Calculated properties

## Si₃Sn₅ (P4̄3m)
SOGGA results
remark: without LO-TO splitting
highest zone-center phonon frequency: 330 cm-1

## MoNbW₄ (Amm2)
HSE12s+SOC results
calculated band gap: 0.00 eV

## Mg2TiCu (I4/mmm), on the lattice of Mg2ZrCu
BLYP results
density of states within about 0.2 eV of the Fermi level: 0.719 states/eV per atom

## AgClSSr (P4/nmm)
r2SCAN+D3(BJ)-ATM results
static dielectric constant: 24.2

## Cd5Hg3S8 (P3m1), -3% biaxial strain in the (0001) plane, other dimensions held
PET-MAD-S 1.6+D3(BJ) (machine-learned potential) results
energy relative to the unstrained cell: 20.12 meV/atom
mean in-plane stress, positive in tension: -4.485 GPa

## SrHfO3 (Cmcm), +2% biaxial strain in the (001) plane
r2SCAN results
longest distance from Sr to its first shell of neighbours: 2.805 Å
strain normal to the (001) plane: -1.415 %

## Na2ScO6Br (R-3)
r2SCAN results
volume: 10.9 Å³/atom

## GaInTe (P3m1), uniaxial [0001] strain of +2%
PET-OMAD-S (machine-learned potential) results
lowest optical phonon at the zone centre (negative if imaginary): 70.79 cm⁻¹

## Cl₂I₄SnZr (P1̄)
PBEsol results
mean electronic relative permittivity: 7.645
long-wavelength refractive index (mean over directions): 2.765

## tantalum diarsenide (TaAs₂) (P6₄22)
LDA results
remark: doubtful
density of states within about 0.2 eV of the Fermi level: 0.491 states/eV per atom

## Sn2GeSi (P3m1), +1.5% biaxial strain in the (11-20) plane, other dimensions held
PBEsol results
density of states within about 0.2 eV of the Fermi level: 0.270 states/eV per atom
mean Fermi velocity: 4.537 10⁵ m/s
energy relative to the unstrained cell: 4.733 meV/atom
mean in-plane stress, positive in tension: 1.788 GPa

## Sc2ZnIn (Fm-3m)
PBEsol results
formation energy: -0.44 eV/atom

## Ba2ScO3Cl (P4/nmm)
r2SCAN+D3(BJ)-ATM results
formation energy: -3.37 eV/atom

## PbZnSeTe (Cc), on the lattice of CdZnSeTe
HSE06 results
calculated band gap: 1.07 eV

## F₄SbTl (C2), +2% (001) biaxial strain, out-of-plane dimension fixed
HSE06 results
mean distance to the nearest neighbour: 2.109 Å
shortest distance from F to its first shell of neighbours: 1.941 Å
longest distance from F to its first shell of neighbours: 2.069 Å

## Al₂Se₅ (I4/m), -0.5% (001) biaxial strain
PBEsol results
lowest optical phonon at the zone centre (negative if imaginary): 99.16 cm⁻¹
mean electronic relative permittivity: 10.42
long-wavelength refractive index (mean over directions): 3.228
birefringence (extraordinary less ordinary index): -0.826

## Ag₃Sc₂ (I4/mmm)
r2SCAN results
phonon-limited resistivity at 300 K: 22.4 μΩ cm

## Ga₃IrLa (I4mm)
PBEsol results
resistivity times mean free path, ρλ (in the basal plane): 9.931 10⁻¹⁶ Ω m²
resistivity times mean free path, ρλ (along c): 22.62 10⁻¹⁶ Ω m²
Poisson's ratio (Hill average): 0.353
longitudinal speed of sound in a polycrystal: 3.930 km/s
transverse speed of sound in a polycrystal: 1.873 km/s
elastic Debye temperature: 233.3 K

## B₂CaSe₄ (Cccm)
SevenNet-0 (machine-learned potential) results
formation energy: -0.67 eV/atom

## CN₂Nb₂V (I4/mmm), fixed TiNb₂CN₂ cell
r2SCAN results
mean distance to the nearest neighbour: 2.110 Å
mean distance from the V site to its 6 nearest neighbours: 2.196 Å

## IrSiTa (F4̄3m), uniaxial [111] strain of -3%
DSH results
calculated band gap: 1.19 eV

## AuO₈RbSe₂ (P1̄)
r2SCAN results
mean electronic relative permittivity: 3.216
long-wavelength refractive index (mean over directions): 1.793

## ZnMn4S2Te3 (R3m)
r2SCAN results
density: 4.448 g/cm³
mean distance to the nearest neighbour: 2.533 Å
lattice constant a: 4.249 Å
lattice constant c: 52.43 Å
mean distance from the Mn site to its 4 nearest neighbours: 2.631 Å

## Ag₄BNi₂Ti₂ (I4/mmm)
SevenNet-l3i5 (machine-learned potential) results
remark: without LO-TO splitting
highest zone-center phonon frequency: 534 cm-1

## Pd₄S₅Se₃ (P3m1)
optB88-vdW results
formation energy: -0.33 eV/atom

## ruthenium (Ru), uniaxial [0001] strain of +1.5%
LDA results
remark: doubtful
energy relative to the unstrained cell: 5.428 meV/atom

## BaGaIrTi (F4̄3m)
TM results
formation energy: 0.13 eV/atom

## Hf₂Sc₉Zr (Immm), uniaxial [010] strain of -2.25%
r2SCAN results
density of states within about 0.4 eV of the Fermi level: 1.492 states/eV per atom
energy relative to the unstrained cell: 1.222 meV/atom
uniaxial stress, positive in tension: -0.916 GPa

## Ca₂MgN₂ (C2/m), -1% (001) biaxial strain
r2SCANh results
calculated smallest direct gap: 1.276 eV

## Cd2Si2PAs3 (C2)
PBEsol results
volume: 22.9 Å³/atom

## NiOZr₃ (Cmcm), +2% (001) biaxial strain
r2SCAN results
remark: without LO-TO splitting
highest zone-center phonon frequency: 399 cm-1

## MgPd₃Sc₂ (P4/mmm)
HSE06 results
calculated band gap: 0.00 eV